Compound & Case & Theory & Remark & Ground-state QTAIM charge of Mg [e] & net Bader charge of the core-ionized magnesium atom, core-hole charge included [e] & Range (max − min) of Mg 2p3/2 shifts over like atoms in the initial-state approximation [eV] \\
\hline
pristine MgO (100) facet & surface Mg atom (bonded to 4 O, and to 2 F of the adsorbate; level with the adsorbate-free surface's top heavy atom; one of 2 alike) beside reacted hexafluorobutadiene (split into C4F5 (on Mg and O) and F (on Mg)), at a coverage of 0.71/nm² & r2SCAN on r2SCAN+rVV10 geometries & other products may be lower & 1.69 & 2.31 & 0.07 \\